Computed values

When hexagonal TiNb2 (space group #194) is calculated with DFT-PBEsol, the theoretical band-gap energy is 0.00 eV.
When monoclinic CuCdGaS3 (space group #8) (on the lattice of CuCdAlS3) is calculated with SCAN, the theoretical band-gap energy is 0.54 eV.
We ran HISS on monoclinic SnP (tin monophosphide) (space group #8) (remark: doubtful) and found that its theoretical band-gap energy is 0.55 eV.
When cubic RbLi2As (space group #225) is calculated with DFT (r2SCAN), the average volume per atom is 21.6 Å³/atom.
We ran hybrid DFT (HSE06) on TiRhCuGa (space group F-43m) and found that its DOS within ~0.2 eV of EF is 0.610 states/eV per atom and its mean Fermi velocity ⟨vF⟩ is 3.857 10⁵ m/s.
When monoclinic Na2LaBiSe4 (space group #10) is calculated with AM05+SOC (remark: doubtful: it includes the strain energy of another functional's geometry), the E_f is -1.18 eV per atom.
We ran M11 on orthorhombic AlBP2 (space group #31) (+0.8% uniaxial strain along [001]) and found that its theoretical band-gap energy is 5.50 eV.
When tetragonal YZnGa2 (space group #123) is calculated with DFT-PBEsol, the orientationally averaged ρλ figure of merit is 14.25 10⁻¹⁶ Ω m², the ρ0λ within the basal plane is 15.04 10⁻¹⁶ Ω m², the product of resistivity and electron mean free path along the c direction is 12.90 10⁻¹⁶ Ω m², the VRH Poisson's ratio is 0.210, the polycrystalline longitudinal sound velocity is 4.817 km/s and the S-wave velocity of the polycrystalline material is 2.919 km/s.
We ran vdW-DF-cx on La2GaCu3O6 (space group C2/m) and found that its E_f is -1.96 eV per atom.
When rhombohedral Sn2GeSiO6 (space group #146) is calculated with r²SCAN+rVV10, the lowest ω_opt(Γ) (< 0 if imaginary) is 122.3 cm⁻¹.
We ran DFT (r2SCAN) on tetragonal K2SeI4 (space group #139) and found that its average volume per atom is 43.7 Å³/atom.
When orthorhombic In2Al2N3As (space group #35) is calculated with MS1, the E_f is -0.34 eV per atom.
When orthorhombic Ag2MnZrSe4 (space group #42) is calculated with hybrid DFT (HSE06), the G_VRH is 9.95 GPa, the Young's modulus (Voigt–Reuss–Hill average) is 27.90 GPa, the max. Γ phonon freq. (computed cell) is 265.1 cm⁻¹, the highest spin moment of any atom is 4.555 Bohr magnetons, the VRH Poisson's ratio is 0.401 and the polycrystalline longitudinal sound velocity is 3.438 km/s.
When TiRh2Al (space group Fm-3m) is calculated with DFT-PBEsol, the theoretical band-gap energy is 0.00 eV.
When Cu3Au-type MnNi3 (+2% uniaxial strain along [110]) is calculated with DFT-PBEsol (remark: without LO-TO splitting), the highest-frequency Γ mode without LO–TO splitting is 298 cm⁻¹.
When monoclinic Ti6Al3CN2 (space group #8) is calculated with DFT-PBEsol, the polycrystalline longitudinal sound velocity is 8.575 km/s, the S-wave velocity of the polycrystalline material is 5.284 km/s and the Debye temperature from elastic wave velocities is 736.0 K.
We ran HSE03 on tetragonal ScZr3Ge2 (space group #115) and found that its DOS within ~0.2 eV of EF is 0.662 states/eV per atom.
We ran revTPSS on tetragonal BaPt2As2 (space group #139) and found that its DOS within ~0.2 eV of EF is 0.453 states/eV per atom.
When monoclinic KAgO2 (space group #15) (+1.5% biaxial strain in the (001) plane, other dimensions held) is calculated with DFT-PBEsol, the static k value is 6.6.
When tetragonal CaZn2Al2 (space group #123) is calculated with hybrid DFT (HSE06), the c33 is 107.3 GPa, the c44 is 57.49 GPa, the VRH Poisson's ratio is 0.190, the polycrystalline longitudinal sound velocity is 5.789 km/s, the S-wave velocity of the polycrystalline material is 3.581 km/s and the Debye temperature from elastic wave velocities is 436.7 K.
We ran PET-OMAD-S (machine-learned potential) on tetragonal AgCd2AlSe4 (space group #121) and found that its average volume per atom is 26.1 Å³/atom.
We ran Stillinger-Weber (force field) on HgZn2SeTe2 (space group Imm2) (+1% uniaxial strain along [010], other dimensions held) (remark: without LO-TO splitting) and found that its highest-frequency Γ mode without LO–TO splitting is 299 cm⁻¹.
We ran r²SCAN+rVV10 on tetragonal WNi3 (space group #139) and found that its E_f is -0.04 eV per atom.
When SbTe2 (space group C2/m) is calculated with r²SCAN+D3(BJ), the lowest ω_opt(Γ) (< 0 if imaginary) is 16.67 cm⁻¹.